Computed values

Compound; Symmetry; Case; Method; Remark; Isotropic component of the aluminum-27 hyperfine interaction [MHz]; ²⁷Al dipolar hyperfine coupling b (A∥ = a_iso + 2b) [MHz]
alpha-Al₂O₃; R3̄c; La replacing Al adjacent to Zn replacing Al, charge 0, spin 1/2, about C1 symmetry, nucleus: Al with 6 O at 1.85 to 1.98 Å, 1.85 Å from the atom with the most spin; r2SCAN on HSE06 geometries; the isotropic part lacks core polarization; -13.5; 0.66
wurtzite AlN; P6₃mc; Sc replacing Al adjacent to Zr replacing Al, charge 0, spin 1/2, about C1 symmetry, nucleus: Al with 4 N at 1.86 to 1.91 Å, 3.08 Å from the atom with the most spin; PBEsol on HSE06 geometries; the isotropic part lacks core polarization; 7.25; 4.02